First-principles data

ordered Ba0.5Sr0.5SeO4 (No. 164) (on the lattice of BaSrS2O8) was studied in r2SCAN, where its Voigt–Reuss–Hill shear modulus equals 18.14 GPa, its modulus of elasticity (Hill average) equals 50.52 GPa, its elastic constant C11 equals 109.0 GPa, its elastic constant C12 equals 69.28 GPa and its elastic constant C13 equals 58.81 GPa.
Heusler TiRu2Al (No. 225) was studied in SevenNet-0 (machine-learned potential), where its Voigt–Reuss–Hill shear modulus equals 56.61 GPa, its modulus of elasticity (Hill average) equals 155.3 GPa, its elastic constant C11 equals 281.0 GPa, its elastic constant C12 equals 161.6 GPa, its elastic constant C44 equals 54.64 GPa and its Poisson's ratio (Voigt–Reuss–Hill average) equals 0.371.